DFT results

Mg/Ti co-doped rocksalt GaN with 25% Mg and 25% Ti on the cation sites, 0 GPa, Ga24Mg12Ti12N48 quasirandom supercell, single configuration
functional: r2SCAN
remark: the same calculation in HSE06 missed its lab check
computed band-gap energy (counting any defect levels): 1.5 eV

Co(CO)3(NO) adsorbed on Si(100)-(2×1), with one OH and one H on each dimer, and every OH on the same side of the row, coverage 0.85 per nm², reacted: CoC3HNO4 (with H from the surface, on Si)
functional: r2SCAN+rVV10
remark: not checked against measurements; other products may be lower
reactive adsorption energy from the gas (negative if exothermic): -1.89 eV

gas-phase addition pathway from RuOF4 + NH3 to Ru(NH2)(OH)F4
functional: ωB97M-V//ωB97X-D3(BJ)
remark: not checked against measurements; spin-contaminated
molar reaction enthalpy ΔrH at T = 298 K: -20.0 kJ mol⁻¹
Gibbs free energy of reaction at 100 °C and 1 bar: 21.2 kJ mol⁻¹
Gibbs free energy of reaction at 200 °C and 1 bar: 31.7 kJ mol⁻¹
Gibbs free energy of reaction at 300 °C and 1 bar: 41.8 kJ mol⁻¹
Gibbs free energy of reaction at 400 °C and 1 bar: 51.5 kJ mol⁻¹

hydrolytic Si–N scission mediated by aqueous H3PO4 in a Si(NHSiH3)(OH)2-NHSiH3 cluster representing silicon nitride, 3 additional explicit H₂O, etchant at 1 mol L⁻¹, associative reaction path
functional: LC-ωPBE-D3(BJ)/SMD//B3LYP-D4
remark: this method missed its lab check; ωB97M-V's Si-N barriers are far below those from measured etch rates
Gibbs free energy barrier at 25 °C (largest rise from the reactants or any preceding minimum, including off-path minima): 58.3 kJ mol⁻¹
log10 of the pseudo-first-order Eyring rate constant per bond in s⁻¹ at 25 °C and 1 mol/L etchant: 2.6

gas-phase reaction ZrCl(NH2)3 → Zr(NH2)3 + Cl
functional: r2SCAN-D4//PBE0-D3(BJ)
remark: not checked against measurements
BDE_298: 507.0 kJ mol⁻¹

gaseous Ge(SiH3)4, name: tetrakis(silyl)germane
functional: ωB97X-D3(BJ)
distance from central Ge to ligand Si: 2.357 Å
Si–Ge–Si angle: 109 degrees

atomic O adsorbed on Ru(0001), with a full layer of H in fcc hollows, coverage 0.99 per nm²
functional: r2SCAN+rVV10
remark: at best metastable, as a reacted form is lower in r2SCAN+rVV10; a bond of the surface opens
E_def(surface): 1.63 eV
interaction energy of the deformed adsorbate and surface: -5.49 eV
nonlocal dispersion component of E_ads: -0.12 eV
change in zero-point vibrational energy on adsorption: 0.08 eV
highest harmonic wavenumber of the adsorbate: 527 cm^-1

the reaction Ir(CH2CHCH2)3* → Ir(CH2CHCH2)2(CH2CCH2)* + H* on Ir(111)
functional: rev-vdW-DF2
remark: this method puts whole depositions too far uphill
ΔrE for separately adsorbed species: -2.92 eV

C + Ne system (two neutral atoms in free space), lowest electronic state found, positive when Ne carries the partial positive charge
functional: scalar-relativistic r2SCAN
electric dipole moment at an internuclear distance of 2.2 Å: 0.47 D
electric dipole moment at an internuclear distance of 2.4 Å: 0.28 D

coherently strained Au on Ti(0001), overlayer coverage Θ = 1 monolayer
functional: r2SCAN+rVV10
remark: the slab's magnetism may be an artefact
workfunction: 4.05 eV
min. distance, first deposited layer to substrate titanium atoms: 2.75 Å
top-layer spin magnetic moment per atom (Hirshfeld, absolute value): 0.00 μB
top-layer d-band center, εd − EF: -4.51 eV

the gas-phase dissociative ionization e⁻ + GeCl2(NMe3) → GeCl(NMe3) + Cl⁺ + 2 e⁻
functional: r2SCAN-D4//ωB97X-D3(BJ)
remark: not checked against measurements
minimum energy thermochemically required for the reaction at 0 K: 17.19 eV

GeSi3 (space group P-4m2), K on Si's site, an ordered alloy, on the 2g site with 2 Si + 2 Ge neighbours at a mean 2.38 Å
functional: r2SCAN with HSE06 band edges
remark: this method missed its lab check
highest stable charge state: 1 e
lowest charge state that is stable: 0.00 e

gaseous Al(vinyl)2, name: divinylaluminium
functional: binary-encounter-Bethe (BEB) theory on Hartree-Fock orbitals with an ωB97M-V threshold
remark: not checked against measurements
total electron-impact ionization cross section at 50 eV: 13.1 Å²
total electron-impact ionization cross section at 70 eV: 13.3 Å²
total electron-impact ionization cross section at 100 eV: 12.6 Å²
total electron-impact ionization cross section at 200 eV: 9.61 Å²
total electron-impact ionization cross section at 500 eV: 5.47 Å²
total electron-impact ionization cross section at 1000 eV: 3.28 Å²

amorphous HfO2 on amorphous InGaZnO4, Hf atom (bonded to 7 O at 2.00 to 2.61 Å; 5.4 Å into the amorphous HfO2 from the interface) in a stack
functional: HSE06
remark: one small model of the interface
ground-state IAO charge of Hf: 1.57 e

ScF3(100) at its fivefold site, reaction ScI2* + F* + HI(g) → ScI3* + HF(g) at a top Sc atom (originally bonded to 5 F), lateral cell area of 1.62 nm²
functional: ωB97M-V//r2SCAN+rVV10
remark: not checked against measurements; a state may be metastable
ligand-uptake reaction energy: 1.25 eV

nickel monoaluminide (space group Pm-3m), step running along the [001] direction on the (110) facet, unreconstructed single-layer step, vicinal (430) surface, terrace width 14.2 Å, second most stable edge termination in PBEsol at mid-range chemical potentials, lowest-coordinated atom Ni (CN 8), deficit of 0.5 Al atoms per period relative to bulk and terraces
functional: PBEsol
remark: the same calculation in r2SCAN+rVV10 missed its lab check
E_step per period (μ halfway between the pure-element limits): 921 meV
step formation energy β per unit length (chemical potentials halfway between the elemental limits): 321.8 meV/Å
step energy per repeat unit under Ni-rich conditions (Δμ_Ni = 0 relative to elemental Ni): 582 meV
step energy per repeat unit under Al-rich conditions (Δμ_Al = 0 relative to elemental Al): 1261 meV